Computed values

crystal  symmetry  method  remark  E_mix (ref. CaZnAs and CaHgAs, both C2/m) [meV atom⁻¹]
triclinic Ca4ZnHg3As4  P1  DFT-LDA  doubtful: it includes the strain energy of another functional's geometry  -7.727